r2SCAN run on Ni substituting for W at the Σ9 (114)[1-10] symmetric tilt grain boundary in bcc W, one Ni atom per 0.21 nm² of GB area, tension normal to the GB at 0 K, lateral lattice parameters fixed, 34-site bicrystal, minimum width 4.5 Å, GB spacing 13 Å, strain relative to the length of the clean bicrystal (remark: not fully relaxed) finished: radius of the largest void, to the nearest nucleus (at 12% strain) = 3.0 Å, largest lateral slip between neighbouring atoms (at 12% strain) = 1.7 Å